We ran DFT-PBEsol on ScInGa2O6 (No. 164) (+1% biaxial strain in the (0001) plane) and found that its energy relative to the unstrained cell is 1.897 meV/atom and its mean in-plane stress, positive in tension is 2.750 GPa. When Li2TaNbO6 (R-3) (+1.2% biaxial strain in the (0001) plane) is calculated with DFT-PBE, the energy relative to the unstrained cell is 2.060 meV/atom and the mean in-plane stress, positive in tension is 2.827 GPa. We ran DFT (LDA) on AgF (Pm-3m) (-1% biaxial strain in the (001) plane) and found that its energy relative to the unstrained cell is 0.994 meV/atom and its mean in-plane stress, positive in tension is -1.284 GPa. When chalcopyrite CuGaSe2 (No. 122) (+3% biaxial strain in the (001) plane) is calculated with DFT-PBE, the energy relative to the unstrained cell is 9.230 meV/atom and the mean in-plane stress, positive in tension is 2.123 GPa. When PtPdSn8 (No. 21) (+1% uniaxial strain along [100]) is calculated with PET-OMat-S (machine-learned potential), the energy relative to the unstrained cell is 0.546 meV/atom and the uniaxial stress, positive in tension is 0.673 GPa. We ran DFT-PBEsol on Ga2AlP3 (No. 156) (-1% uniaxial strain along [0001]) and found that its energy relative to the unstrained cell is 1.052 meV/atom and its uniaxial stress, positive in tension is -1.576 GPa. When TiW (Pm-3m) (-0.5% biaxial strain in the (001) plane) is calculated with PET-OMAD-S (machine-learned potential), the energy relative to the unstrained cell is 0.243 meV/atom and the mean in-plane stress, positive in tension is -0.557 GPa. When CuAlC2O6 (No. 148) (-1.5% biaxial strain in the (0001) plane) is calculated with DFT-PBEsol, the energy relative to the unstrained cell is 3.793 meV/atom and the mean in-plane stress, positive in tension is -4.550 GPa. When ordered Sn0.5Si0.5C (No. 115) (+2.4% biaxial strain in the (001) plane, other dimensions held) is calculated with DFT-PBE, the energy relative to the unstrained cell is 17.12 meV/atom and the mean in-plane stress, positive in tension is 8.341 GPa. When a nanosheet of PbO (+6% uniaxial strain in its plane, at right angles to a shortest lattice vector, other dimensions held) is calculated with DFT-PBEsol, the energy relative to the unstrained cell is 10.88 meV/atom and the uniaxial stress, positive in tension is 1.447 N/m. We ran DFT-r2SCAN on Na2MoO4 (Fd-3m) (-1% uniaxial strain along [001]) and found that its energy relative to the unstrained cell is 0.420 meV/atom and its uniaxial stress, positive in tension is -1.024 GPa. We ran GFN1-xTB (tight binding) on TiO2 (No. 152) (+1.5% uniaxial strain along [0001], other dimensions held) and found that its energy relative to the unstrained cell is 1.062 meV/atom and its uniaxial stress, positive in tension is 1.325 GPa. When Hf3S4Se2 (No. 164) (+0.5% biaxial strain in the (0001) plane) is calculated with SevenNet-0+D3(BJ) (machine-learned potential), the energy relative to the unstrained cell is 0.511 meV/atom and the mean in-plane stress, positive in tension is 0.729 GPa. We ran DFT-PBE on ordered BaZr0.5Ti0.5O3 (No. 123) (-2.4% biaxial strain in the (110) plane, other dimensions held) (remark: doubtful) and found that its energy relative to the unstrained cell is 21.29 meV/atom. We ran PET-OMAD-S (machine-learned potential) on ordered Hf0.25Ti0.75N (No. 12) (-3% biaxial strain in the (100) plane) and found that its energy relative to the unstrained cell is 23.89 meV/atom and its mean in-plane stress, positive in tension is -13.25 GPa. We ran GFN1-xTB (tight binding) on a sheet of WMoS4 (-1.5% biaxial strain in its plane) and found that its energy relative to the unstrained cell is 5.353 meV/atom and its mean in-plane stress, positive in tension is -1.953 N/m. We ran MACE-MPA-0 (machine-learned potential) on a nanosheet of VSnSe3S (-0.8% biaxial strain in its plane) and found that its energy relative to the unstrained cell is 0.964 meV/atom and its mean in-plane stress, positive in tension is -0.499 N/m. We ran MACE-MPA-0 (machine-learned potential) on NaCa2LaTi4O12 (No. 111) (+1.6% biaxial strain in the (100) plane, other dimensions held) and found that its energy relative to the unstrained cell is 7.707 meV/atom and its mean in-plane stress, positive in tension is 6.375 GPa. We ran PET-MAD-S 1.6 (machine-learned potential) on SrGa2 (No. 191) (-1.5% uniaxial strain along [1-100]) and found that its energy relative to the unstrained cell is 1.817 meV/atom and its uniaxial stress, positive in tension is -1.568 GPa. We ran DFT (LDA) on 2H-PbI2 (-0.75% biaxial strain in the (0001) plane) and found that its energy relative to the unstrained cell is 0.408 meV/atom and its mean in-plane stress, positive in tension is -0.224 GPa. When KLaC2O6 (No. 8) (+1.5% biaxial strain in the (001) plane) is calculated with AM05, the energy relative to the unstrained cell is 1.613 meV/atom and the mean in-plane stress, positive in tension is 1.211 GPa. We ran GFN1-xTB (tight binding) on W4Se7Te (Cm) (-0.8% uniaxial strain along [010]) and found that its energy relative to the unstrained cell is 0.718 meV/atom and its uniaxial stress, positive in tension is -1.519 GPa. When ordered In0.6Ga0.4As0.2Sb0.8 (No. 160) (-1.6% biaxial strain in the (0001) plane) is calculated with MACE-MPA-0 (machine-learned potential), the energy relative to the unstrained cell is 4.928 meV/atom and the mean in-plane stress, positive in tension is -1.532 GPa. When cubic ZnS (-2% uniaxial strain along [111]) is calculated with PW91, the energy relative to the unstrained cell is 2.696 meV/atom and the uniaxial stress, positive in tension is -2.228 GPa.